Simulation summary

At the r²SCAN level, NbCo2Al3 (P4/mmm) shows a formation energy of -0.50 eV/atom.